Compound; Symmetry; System; Theory; Remark; Result
TaNbRu2; P4/mmm; -3.6% (001) biaxial strain; PET-OMat-S (machine-learned potential); -; frequency of the lowest Γ-point optical mode (negative values denote imaginary frequencies) 98.12 cm^-1
In3AlP2Sb2; Amm2; -; PET-MAD-S 1.6 (machine-learned potential); -; B0 55 GPa
SnGeSeTe; R3m; -; PBEsol; -; theoretical energy band gap 0.43 eV
double perovskite Ba2LiReO6; -; -; PBE; -; cell volume per atom 13.8 Å³/atom
SnGe2SiO8; C2/m; -3% biaxial strain in the (001) plane; r²SCAN+D3(BJ); -; electron effective mass 0.33 m_e
Fe; Fm-3m; +1.6% (001) biaxial strain; r²SCAN; doubtful; "average DOS within approximately ±0.2 eV of the Fermi level 1.566 states/eV per atom; Fermi velocity averaged over the Fermi surface 3.822 10⁵ m/s"
In5GaN6; Pmm2; +4.5% (001) biaxial strain, out-of-plane dimension fixed; PBE; -; "energy relative to the unstrained structure 47.84 meV per atom; average in-plane stress (σxx + σyy)/2 (tensile > 0) 10.09 GPa"
Sr2RuNbO6; P4/mmm; -1.6% biaxial strain in the (110) plane; PBE; -; cell volume per atom 12.7 Å³/atom
AlN; -; two-dimensional crystal; SCAN; -; valence band maximum below the vacuum level 5.57 eV
LaBN2; P-1; +3% (010) biaxial strain; PBEsol; -; "hole effective mass (harmonic mean over directions) 2.181 m_e; energy relative to the unstrained structure 15.78 meV per atom; average in-plane stress (σxx + σyy)/2 (tensile > 0) 6.596 GPa"
LaYAl2O6; R32; +1% (0001) biaxial strain; GW (G₀W₀@PBEsol); -; theoretical energy band gap 6.98 eV
TiRu3O8; Immm; -0.8% (001) biaxial strain; LAK; -; theoretical energy band gap 0.00 eV